Computed values

DFT (LDA) predicts that Zn3Al5 (Cmmm) has an E_f of 0.03 eV per atom.
DFT-PBEsol gives Ba2Ag5BiSe2S4 (C2/m) a hole effective mass mh* harmonically averaged over directions of 0.957 m_e, a Voigt–Reuss–Hill shear modulus of 17.74 GPa, a VRH Young's modulus of 48.26 GPa, a highest Gamma-point phonon wavenumber of the calculated cell of 305.6 cm⁻¹, a ΔH_mix relative to Ba2Ag5BiS6 (C2/m) and Ba2Ag5BiSe6 (C2/m) of 3.303 meV per atom and a Poisson's ratio (Hill) of 0.360.
DFT (r2SCAN) predicts that TaNb5N3 (Cm) has an E_f of -1.05 eV per atom.
DFT-PBEsol predicts that CsLuGaF7 (Amm2) has a V/N of 15.0 Å³/atom.